Computed values

formula; space group; case; theory; result
ScAlZrSe5; P21/m; -; r2SCAN+rVV10; magnetic moment per atom 0.00 Bohr magnetons per atom
V3In2Sn5; Amm2; -; DFT-r2SCAN; magnetic moment per atom 0.00 Bohr magnetons per atom
Mg3HfO5; C2/m; no spin; DFT-r2SCAN; formation energy per atom -3.12 eV/atom
La12V6Sn; R-3; no spin; DFT-r2SCAN; calculated bandgap energy 0.00 eV